DFT results

vdW-DF-C09 predicts that a (001) slab of monoclinic NiAu intermetallic [C2/m, #12] (12.9 Å film) has a calculated band gap of 0.00 eV.

hybrid DFT (HSE06) predicts that a (110) film of PbS (about 8 Å thick, with Sn for the outermost Pb) has a calculated band gap of 1.70 eV.